Relaxed structures from a DFT study of atomic H adsorbed on Al-terminated γ-TiAl(110) precovered with 4.4 Al(CH3) per nm²

They can include metastable forms and reference structures, such as a clean host or a free molecule. Learned potentials proposed many of the starting structures, and made any amorphous part.

A slab (Al54C6H19Ti36), relaxed in rev-vdW-DF2 with the first 48 atoms held:
115
Lattice="12.1905 0 0 -4.0635 11.2331 0 0 0 25" pbc="T T F"
Al 0 1.404 6
Al 4.064 1.404 6
Al 8.127 1.404 6
Al 0 4.212 6
Al 4.064 4.212 6
Al 8.127 4.212 6
Al 0 7.021 6
Al 4.064 7.021 6
Al 8.127 7.021 6
Al 0 9.829 6
Al 4.064 9.829 6
Al 8.127 9.829 6
Ti 2.032 0 7.404
Ti 6.095 0 7.404
Ti 10.159 0 7.404
Ti 2.032 2.808 7.404
Ti 6.095 2.808 7.404
Ti 10.159 2.808 7.404
Ti -2.032 5.617 7.404
Ti 2.032 5.617 7.404
Ti 6.095 5.617 7.404
Ti -2.032 8.425 7.404
Ti 2.032 8.425 7.404
Ti 6.095 8.425 7.404
Al 0 1.404 8.808
Al 4.064 1.404 8.808
Al 8.127 1.404 8.808
Al 0 4.212 8.808
Al 4.064 4.212 8.808
Al 8.127 4.212 8.808
Al 0 7.021 8.808
Al 4.064 7.021 8.808
Al 8.127 7.021 8.808
Al 0 9.829 8.808
Al 4.064 9.829 8.808
Al 8.127 9.829 8.808
Ti 2.032 0 10.212
Ti 6.095 0 10.212
Ti 10.159 0 10.212
Ti 2.032 2.808 10.212
Ti 6.095 2.808 10.212
Ti 10.159 2.808 10.212
Ti -2.032 5.617 10.212
Ti 2.032 5.617 10.212
Ti 6.095 5.617 10.212
Ti -2.032 8.425 10.212
Ti 2.032 8.425 10.212
Ti 6.095 8.425 10.212
Al 0.008 1.397 11.596
Al 4.056 1.409 11.618
Al 8.127 1.41 11.615
Al -0.003 4.227 11.608
Al 4.064 4.21 11.612
Al 8.132 4.203 11.619
Al -0.002 7.023 11.605
Al 4.068 7.019 11.61
Al 8.127 7.02 11.615
Al -0.002 9.83 11.613
Al 4.064 9.838 11.604
Al 8.129 9.819 11.601
Ti 6.087 0.029 12.988
Ti 1.989 2.823 13.017
Ti 10.207 2.778 13.043
Ti -2.031 5.625 12.999
Ti 2.033 5.631 12.996
Ti 6.098 5.593 12.987
Ti 2.038 8.419 13.014
Ti 6.081 8.439 13.018
Ti -2.052 11.228 13.006
Ti 10.176 0 13.07
Ti 6.084 2.806 13.118
Ti -2.019 8.417 13.072
Al 0.068 1.414 14.328
Al 3.986 1.419 14.31
Al 8.161 1.427 14.302
Al -0.004 4.242 14.321
Al 3.998 4.195 14.294
Al 8.205 4.184 14.3
Al 0.025 7.049 14.294
Al 4.116 7.033 14.32
Al 8.059 7.022 14.309
Al 0.056 9.831 14.303
Al 8.163 9.827 14.268
Al 3.98 9.89 14.277
H 10.369 1.39 14.363
Al 6.066 0.23 15.596
Al 6.101 5.251 15.584
Al 2.049 5.73 15.607
Al -2.033 5.831 15.599
Al 6.064 9.046 15.619
Al -2 11.025 15.622
C 6.126 0.254 17.571
C 6.088 5.205 17.563
C 2.031 5.752 17.584
C -2.051 5.889 17.577
C 6.084 9.118 17.595
C -2.066 10.955 17.596
H 7.138 0.036 17.943
H 5.625 4.267 17.911
H 9.405 6.627 17.936
H -1.789 9.947 17.944
H 6.217 10.159 17.928
H 2.701 0.44 18.044
H 5.83 1.244 17.953
H 9.862 4.907 17.993
H 1.286 5.046 17.981
H 7.107 5.253 17.976
H 3.013 5.481 17.998
H 5.51 6.042 17.983
H -1.066 6.163 17.982
H 1.772 6.758 17.951
H 6.91 8.521 18.01
H 5.14 8.743 18.021
H 1.372 10.742 17.995
H -3.075 11.178 17.974

A slab (Al54C6H19Ti36), relaxed in rev-vdW-DF2 with the first 48 atoms held:
115
Lattice="12.1905 0 0 -4.0635 11.2331 0 0 0 25" pbc="T T F"
Al 0 1.404 6
Al 4.064 1.404 6
Al 8.127 1.404 6
Al 0 4.212 6
Al 4.064 4.212 6
Al 8.127 4.212 6
Al 0 7.021 6
Al 4.064 7.021 6
Al 8.127 7.021 6
Al 0 9.829 6
Al 4.064 9.829 6
Al 8.127 9.829 6
Ti 2.032 0 7.404
Ti 6.095 0 7.404
Ti 10.159 0 7.404
Ti 2.032 2.808 7.404
Ti 6.095 2.808 7.404
Ti 10.159 2.808 7.404
Ti -2.032 5.617 7.404
Ti 2.032 5.617 7.404
Ti 6.095 5.617 7.404
Ti -2.032 8.425 7.404
Ti 2.032 8.425 7.404
Ti 6.095 8.425 7.404
Al 0 1.404 8.808
Al 4.064 1.404 8.808
Al 8.127 1.404 8.808
Al 0 4.212 8.808
Al 4.064 4.212 8.808
Al 8.127 4.212 8.808
Al 0 7.021 8.808
Al 4.064 7.021 8.808
Al 8.127 7.021 8.808
Al 0 9.829 8.808
Al 4.064 9.829 8.808
Al 8.127 9.829 8.808
Ti 2.032 0 10.212
Ti 6.095 0 10.212
Ti 10.159 0 10.212
Ti 2.032 2.808 10.212
Ti 6.095 2.808 10.212
Ti 10.159 2.808 10.212
Ti -2.032 5.617 10.212
Ti 2.032 5.617 10.212
Ti 6.095 5.617 10.212
Ti -2.032 8.425 10.212
Ti 2.032 8.425 10.212
Ti 6.095 8.425 10.212
Al 0.015 1.408 11.62
Al 4.063 1.381 11.637
Al 8.115 1.412 11.585
Al 0.003 4.21 11.61
Al 4.057 4.2 11.609
Al 8.132 4.228 11.593
Al -0.002 7.036 11.612
Al 4.059 7.003 11.597
Al 8.131 7.026 11.607
Al -0.008 9.831 11.636
Al 4.067 9.822 11.6
Al 8.131 9.841 11.629
Ti 10.133 0.049 12.991
Ti 6.133 2.84 13.001
Ti 10.131 2.825 13.037
Ti -2.038 5.642 12.973
Ti 2.032 5.6 12.978
Ti 6.097 5.603 12.983
Ti 6.077 8.393 12.976
Ti 2.102 11.207 13.034
Ti 2.038 2.77 13.077
Ti 2.099 8.404 13.076
Ti -2.086 8.457 13.11
Ti 1.988 0.002 13.3
Al -0.138 1.441 14.3
Al 4.258 1.403 14.298
Al 8.071 1.42 14.316
H 9.958 1.405 14.32
Al -0.013 4.212 14.297
Al 4.057 4.181 14.296
Al 8.143 4.218 14.301
Al -0.001 7.024 14.274
Al 4.115 6.999 14.311
Al 8.069 7.03 14.314
Al 0.088 9.762 14.27
Al 4.219 9.803 14.324
Al 7.864 9.822 14.339
Al 6.096 5.478 15.599
Al -2.047 5.677 15.578
Al 2.044 5.711 15.579
Al 2.097 10.891 15.63
Al 2.072 1.513 15.658
Al -2.082 9.808 15.675
C 2.08 1.919 17.597
C 6.059 5.442 17.576
C -2.001 5.576 17.553
C 1.985 5.843 17.552
C -2.108 9.451 17.623
C 2.059 10.842 17.603
H 2.426 2.947 17.783
H 1.687 6.867 17.833
H -2.378 8.406 17.835
H 10.29 4.524 17.863
H 5.285 4.747 17.938
H 5.199 0.066 17.991
H 6.978 0.147 18.038
H 1.073 1.817 18.031
H 1.249 5.149 17.983
H 7.024 5.121 17.993
H 2.963 5.639 18.011
H 9.271 5.977 18.007
H -1.145 6.133 17.963
H 5.829 6.443 17.976
H 2.097 9.8 17.96
H 2.75 1.233 18.138
H -1.119 9.643 18.07
H -2.839 10.101 18.129

A slab (Al54C6H19Ti36), relaxed in rev-vdW-DF2 with the first 48 atoms held:
115
Lattice="12.1905 0 0 -4.0635 11.2331 0 0 0 25" pbc="T T F"
Al 0 1.404 6
Al 4.064 1.404 6
Al 8.127 1.404 6
Al 0 4.212 6
Al 4.064 4.212 6
Al 8.127 4.212 6
Al 0 7.021 6
Al 4.064 7.021 6
Al 8.127 7.021 6
Al 0 9.829 6
Al 4.064 9.829 6
Al 8.127 9.829 6
Ti 2.032 0 7.404
Ti 6.095 0 7.404
Ti 10.159 0 7.404
Ti 2.032 2.808 7.404
Ti 6.095 2.808 7.404
Ti 10.159 2.808 7.404
Ti -2.032 5.617 7.404
Ti 2.032 5.617 7.404
Ti 6.095 5.617 7.404
Ti -2.032 8.425 7.404
Ti 2.032 8.425 7.404
Ti 6.095 8.425 7.404
Al 0 1.404 8.808
Al 4.064 1.404 8.808
Al 8.127 1.404 8.808
Al 0 4.212 8.808
Al 4.064 4.212 8.808
Al 8.127 4.212 8.808
Al 0 7.021 8.808
Al 4.064 7.021 8.808
Al 8.127 7.021 8.808
Al 0 9.829 8.808
Al 4.064 9.829 8.808
Al 8.127 9.829 8.808
Ti 2.032 0 10.212
Ti 6.095 0 10.212
Ti 10.159 0 10.212
Ti 2.032 2.808 10.212
Ti 6.095 2.808 10.212
Ti 10.159 2.808 10.212
Ti -2.032 5.617 10.212
Ti 2.032 5.617 10.212
Ti 6.095 5.617 10.212
Ti -2.032 8.425 10.212
Ti 2.032 8.425 10.212
Ti 6.095 8.425 10.212
Al 0.006 1.399 11.615
Al 4.058 1.401 11.617
Al 8.127 1.415 11.609
Al -0.006 4.205 11.599
Al 4.068 4.208 11.609
Al 8.127 4.219 11.619
Al -0.003 7.031 11.606
Al 4.064 7.016 11.611
Al 8.129 7.016 11.618
Al -0.003 9.837 11.612
Al 4.065 9.819 11.601
Al 8.128 9.827 11.612
Ti 6.088 2.823 12.996
Ti 10.177 2.821 13.001
Ti 2.013 5.615 12.989
Ti -2.028 8.432 12.988
Ti 2.035 8.43 12.992
Ti 6.087 8.403 12.99
Ti 2.071 11.216 13.027
Ti 6.068 11.221 13.004
Ti 2.023 2.8 13.094
Ti -1.997 5.616 13.053
Ti 6.081 5.615 13.096
Ti -2.042 11.231 13.116
Al -0.109 1.366 14.294
Al 4.173 1.38 14.284
Al 8.129 1.411 14.307
Al -0.005 4.218 14.325
H 1.956 4.249 14.274
Al 4.041 4.204 14.316
Al 8.144 4.234 14.301
Al 0.009 7.031 14.309
Al 4.013 6.993 14.304
Al 8.164 7.011 14.305
Al 0.021 9.839 14.291
Al 4.096 9.821 14.311
Al 8.073 9.814 14.297
Al 2.036 1.86 15.637
Al 6.127 2.911 15.605
Al 10.132 2.866 15.617
Al 6.081 8.244 15.593
Al -2.033 8.54 15.588
Al 2.036 8.491 15.601
C 2.044 1.797 17.615
C 6.084 2.903 17.581
C 10.16 2.896 17.593
C 6.101 8.229 17.57
C 2.048 8.515 17.579
C -2.018 8.587 17.565
H 6.768 7.438 17.947
H -1.511 9.496 17.925
H 1.228 1.161 17.993
H 2.995 1.395 17.996
H 6.306 1.894 17.963
H 9.553 2.074 18.004
H -1.008 2.797 17.986
H 1.91 2.806 18.036
H 5.096 3.2 17.963
H 6.834 3.594 17.996
H 9.74 3.843 17.967
H 2.386 7.545 17.975
H -1.482 7.716 17.973
H 5.097 8.053 17.984
H -3.038 8.583 17.977
H 1.047 8.718 17.987
H 6.465 9.193 17.96
H 2.734 9.29 17.954

A slab (Al54C6H19Ti36), relaxed in rev-vdW-DF2 with the first 48 atoms held:
115
Lattice="12.1905 0 0 -4.0635 11.2331 0 0 0 25" pbc="T T F"
Al 0 1.404 6
Al 4.064 1.404 6
Al 8.127 1.404 6
Al 0 4.212 6
Al 4.064 4.212 6
Al 8.127 4.212 6
Al 0 7.021 6
Al 4.064 7.021 6
Al 8.127 7.021 6
Al 0 9.829 6
Al 4.064 9.829 6
Al 8.127 9.829 6
Ti 2.032 0 7.404
Ti 6.095 0 7.404
Ti 10.159 0 7.404
Ti 2.032 2.808 7.404
Ti 6.095 2.808 7.404
Ti 10.159 2.808 7.404
Ti -2.032 5.617 7.404
Ti 2.032 5.617 7.404
Ti 6.095 5.617 7.404
Ti -2.032 8.425 7.404
Ti 2.032 8.425 7.404
Ti 6.095 8.425 7.404
Al 0 1.404 8.808
Al 4.064 1.404 8.808
Al 8.127 1.404 8.808
Al 0 4.212 8.808
Al 4.064 4.212 8.808
Al 8.127 4.212 8.808
Al 0 7.021 8.808
Al 4.064 7.021 8.808
Al 8.127 7.021 8.808
Al 0 9.829 8.808
Al 4.064 9.829 8.808
Al 8.127 9.829 8.808
Ti 2.032 0 10.212
Ti 6.095 0 10.212
Ti 10.159 0 10.212
Ti 2.032 2.808 10.212
Ti 6.095 2.808 10.212
Ti 10.159 2.808 10.212
Ti -2.032 5.617 10.212
Ti 2.032 5.617 10.212
Ti 6.095 5.617 10.212
Ti -2.032 8.425 10.212
Ti 2.032 8.425 10.212
Ti 6.095 8.425 10.212
Al 0.006 1.399 11.615
Al 4.058 1.4 11.617
Al 8.127 1.414 11.609
Al -0.006 4.206 11.6
Al 4.069 4.207 11.608
Al 8.127 4.22 11.619
Al -0.003 7.03 11.606
Al 4.064 7.017 11.611
Al 8.129 7.015 11.618
Al -0.003 9.837 11.612
Al 4.065 9.819 11.601
Al 8.128 9.827 11.612
Ti 6.088 2.822 12.996
Ti 10.176 2.822 13
Ti 2.015 5.614 12.987
Ti -2.028 8.431 12.988
Ti 2.036 8.431 12.992
Ti 6.088 8.403 12.99
Ti 2.071 11.216 13.031
Ti 6.07 11.22 13.001
Ti 2.024 2.799 13.094
Ti -1.997 5.616 13.057
Ti 6.078 5.615 13.094
Ti -2.044 11.231 13.114
Al -0.111 1.367 14.294
Al 4.17 1.378 14.283
Al 8.135 1.411 14.306
Al 0 4.217 14.325
H 1.972 4.25 14.272
Al 4.044 4.202 14.317
Al 8.139 4.234 14.302
Al 0.015 7.03 14.309
Al 4.011 6.994 14.306
Al 8.161 7.009 14.304
Al 0.017 9.839 14.291
Al 4.099 9.822 14.31
Al 8.074 9.812 14.298
Al 2.034 1.861 15.636
Al 6.129 2.891 15.606
Al 10.133 2.883 15.616
Al 6.081 8.244 15.593
Al -2.033 8.523 15.588
Al 2.037 8.509 15.601
C 2.041 1.792 17.614
C 6.079 2.874 17.582
C 10.163 2.916 17.592
C 6.102 8.227 17.57
C 2.047 8.543 17.579
C -2.016 8.568 17.565
H 6.747 7.417 17.945
H -1.541 9.494 17.924
H 1.288 1.079 17.985
H 3.025 1.481 17.999
H 6.18 1.842 17.954
H 9.481 2.158 18.007
H 11.172 2.721 17.986
H 1.809 2.781 18.04
H 5.129 3.279 17.963
H 6.902 3.468 18.007
H 9.837 3.901 17.962
H 2.363 7.568 17.982
H -1.447 7.716 17.971
H 5.094 8.08 17.985
H -3.034 8.525 17.98
H 1.05 8.771 17.984
H 6.494 9.18 17.96
H 2.749 9.305 17.951

A slab (Al54C6H19Ti36), relaxed in rev-vdW-DF2 with the first 48 atoms held:
115
Lattice="12.1905 0 0 -4.0635 11.2331 0 0 0 25" pbc="T T F"
Al 0 1.404 6
Al 4.064 1.404 6
Al 8.127 1.404 6
Al 0 4.212 6
Al 4.064 4.212 6
Al 8.127 4.212 6
Al 0 7.021 6
Al 4.064 7.021 6
Al 8.127 7.021 6
Al 0 9.829 6
Al 4.064 9.829 6
Al 8.127 9.829 6
Ti 2.032 0 7.404
Ti 6.095 0 7.404
Ti 10.159 0 7.404
Ti 2.032 2.808 7.404
Ti 6.095 2.808 7.404
Ti 10.159 2.808 7.404
Ti -2.032 5.617 7.404
Ti 2.032 5.617 7.404
Ti 6.095 5.617 7.404
Ti -2.032 8.425 7.404
Ti 2.032 8.425 7.404
Ti 6.095 8.425 7.404
Al 0 1.404 8.808
Al 4.064 1.404 8.808
Al 8.127 1.404 8.808
Al 0 4.212 8.808
Al 4.064 4.212 8.808
Al 8.127 4.212 8.808
Al 0 7.021 8.808
Al 4.064 7.021 8.808
Al 8.127 7.021 8.808
Al 0 9.829 8.808
Al 4.064 9.829 8.808
Al 8.127 9.829 8.808
Ti 2.032 0 10.212
Ti 6.095 0 10.212
Ti 10.159 0 10.212
Ti 2.032 2.808 10.212
Ti 6.095 2.808 10.212
Ti 10.159 2.808 10.212
Ti -2.032 5.617 10.212
Ti 2.032 5.617 10.212
Ti 6.095 5.617 10.212
Ti -2.032 8.425 10.212
Ti 2.032 8.425 10.212
Ti 6.095 8.425 10.212
Al 0.004 1.407 11.606
Al 4.064 1.395 11.61
Al 8.126 1.41 11.618
Al -0.001 4.223 11.612
Al 4.061 4.218 11.611
Al 8.134 4.2 11.613
Al -0.003 7.034 11.62
Al 4.07 7.027 11.615
Al 8.128 7.015 11.617
Al 0 9.817 11.62
Al 4.07 9.829 11.616
Al 8.125 9.83 11.617
Ti 6.09 0.001 12.989
Ti 10.168 0.033 12.984
Ti 2.031 2.803 12.994
Ti -2.033 5.617 12.994
Ti 2.03 5.635 12.988
Ti 6.095 5.587 12.983
Ti -2.038 11.217 12.992
Ti 6.055 2.819 13.075
Ti 10.194 2.805 13.086
Ti -2.074 8.428 13.084
Ti 2.068 8.425 13.114
Ti 6.097 8.425 13.053
Al 0.076 1.436 14.305
Al 4.035 1.386 14.314
Al 8.086 1.435 14.294
Al 0.054 4.234 14.314
Al 3.978 4.186 14.311
Al 8.156 4.178 14.289
Al -0.031 7.044 14.3
Al 4.152 7.006 14.301
Al 8.075 6.99 14.329
Al -0.003 9.808 14.299
Al 8.056 9.841 14.333
Al 4.137 9.865 14.3
H 5.323 8.445 14.768
Al 10.18 0.341 15.585
Al 6.085 5.29 15.584
Al 10.16 5.594 15.596
Al 2.059 5.906 15.594
Al -2.043 11.092 15.601
Al 2.044 11.114 15.591
C 10.153 0.383 17.564
C 6.074 5.271 17.563
C 10.143 5.556 17.573
C 2.027 5.91 17.572
C -2.047 11.1 17.579
C 2.02 11.12 17.568
H 5.448 0.702 17.949
H 9.464 1.162 17.927
H 9.886 4.547 17.931
H 5.294 4.595 17.946
H 1.458 6.776 17.945
H 1.614 10.169 17.949
H 7.092 0.017 17.985
H 11.151 0.591 17.976
H 1.827 0.884 17.957
H 7.042 4.938 17.966
H 1.544 4.998 17.956
H -1.066 5.824 17.991
H 3.041 5.962 17.993
H 5.872 6.279 17.958
H 9.396 6.258 17.974
H -2.835 10.441 17.974
H 5.749 10.65 17.969
H -1.083 10.762 17.985
